Computed values

- Co₂PtNi₃ (Amm2, #38), (010) surface, 7.7 Å slab: DFT-HSE06 (remark: doubtful: the run may have ended in a false, metastable or unconverged electronic or spin state) work function 4.4 eV
- NbW₂Mo (F4̄3m, #216), (110) surface, 9.0 Å slab: WC (remark: doubtful) density of states within about 0.2 eV of the Fermi level 0.683 states/eV per atom
- AuAl₈ (I4/mmm, #139), (100) surface, 8.5 Å slab: GAM calculated band gap 0.0 eV
- La4Bi2AsN2 (C2/m): DFT-r2SCAN volume 31 Å³ per atom
- Sb₂Se₂S, 2D form: DFT-PBEsol (remark: doubtful) electron affinity 4.5 eV
- Ta2W3S8Se2 (P1), Sb substituting for Ta (site 2 of 2), 1 in 4: N12 (remark: doubtful: it includes the strain energy of another functional's geometry) substitution energy 4.9 eV
- LaMn₆Sn₄Ge₂ (P6/mmm, #191): MACE-MPA-0 (machine-learned potential) volume 18 Å³ per atom
- Ir₂Ni₃ (R3̄m, #166): PET-OMat-S (machine-learned potential) volume 13 Å³ per atom
- CoCuInSb (Pmn2₁, #31): DFT-PBEsol bulk modulus 118 GPa
- CrMo₃C₂N₂ (P3m1, #156), neutral Mo vacancy (next to 6 C), 32-atom supercell, referenced to the pure elements: DFT-PBEsol formation energy 4.7 eV
- Mg₄ZrAg₅ (P4/mmm, #123), (110) surface, 6.8 Å slab: DFT-r2SCAN work function 3.9 eV
- Au₄Cu₃ (I4/mmm, #139), (100) surface, 4.4 Å slab: DFT-PBEsol work function 4.8 eV